Q: What does r2SCAN give for an Y-on-La substitution neighboring a H interstitial defect in A-type lanthanum oxide (charge state -1)?
A: The average Bader charge of 2 La atoms 5.4 Å from the defect center is 2.08 e, the Bader effective charge of an individual La atom at a distance of 6.1 Å from the defect center is 2.08 e and the Bader effective charge of an individual La atom at a distance of 6.2 Å from the defect center is 2.08 e.

Q: What does r2SCAN give for interstitial La in amorphous Ru50Zr50 (atom relaxed after insertion at the largest voids, unweighted mean over sites) (remark: a learned potential made the glass)?
A: The electrons lost by La at the lowest-barrier hop's transition state (Bader analysis) is 0.76 e, the volume of the Bader basin of La at the easiest hop's saddle is 21.2 Å³, the local moment on the La atom at the top of the lowest migration barrier is 0 μ_B and the nearest-neighbor distance of La at the saddle point of the lowest-barrier hop is 2.64 Å.

Task: estimate the r2SCAN result for La diffusion by exchange with a vacancy in palladium silicide (Pd2Si) in P-62m, #189 (on the Pd sublattice, in a pair with one Pd vacancy).
Answer: q_Bader(La) at the transition state 1.54 e, local magnetic moment on La in the transition state 0 μ_B, saddle-point relaxation volume 21.4 Å³, minimum La-Pd distance at the transition state 2.81 Å and minimum La-Si distance at the transition state 3.12 Å

Q: What does r2SCAN give for La migration by the vacancy mechanism in HfN in Fm-3m (on Hf's site, paired with a vacancy of Hf)?
A: The Bader charge on La in the most stable configuration is 1.35 e, the local magnetic moment on La in the most stable configuration is 0 μ_B, the defect relaxation volume in the ground state is 8.3 Å³ and the minimum La-N distance in the ground state is 2.43 Å.

Task: estimate the r2SCAN result for La diffusion by exchange with a vacancy in dimolybdenum carbide (Mo2C) in Pbcn, #60 (Mo-site substitution plus Mo vacancy, a < c < b cell convention).
Answer: q_Bader(La) at the transition state 1.23 e, local magnetic moment on La in the transition state 0 μ_B, saddle-point relaxation volume 11.2 Å³, minimum La-C distance at the transition state 2.36 Å and minimum La-Mo distance at the transition state 2.85 Å